Calculated properties

HSE06 hybrid DFT predicts that the (11$\bar{2}$0) face of RbPtO$_6$I (P312) (5.2 Å film) has an EA of 4.18 eV.

DFT (PBEsol) gives the (11-20) surface of LaHfSbO6 (P312) (10.8 Å film) an EA of 4.14 eV.

HSE06 hybrid DFT gives a two-dimensional structure of PbAt$_2$ (R$\bar{3}$m) (3 layers) an EA of 3.80 eV.

HSE06 hybrid DFT gives the (11-20) surface of Ga3BN2P2 (P3m1) (8.3 Å film) an EA of 3.85 eV.

DFT (PBEsol) gives the (100) face of HfZrN$_2$O (I4mm) (8.0 Å film) an EA of 2.50 eV.

HSE06 hybrid DFT predicts that the (100) face of Ag$_2$CuPS$_4$ (I$\bar{4}$) (5.5 Å film) has an EA of 3.26 eV.

rMS-RPBEl gives the (11$\bar{2}$0) face of RbFeO$_6$I (P312) (10.1 Å film) an EA of 5.76 eV.

rev-vdW-DF2 gives a two-dimensional structure of BiSb$_3$Se$_4$Te$_2$ (Cm) (2 layers) an EA of 5.00 eV.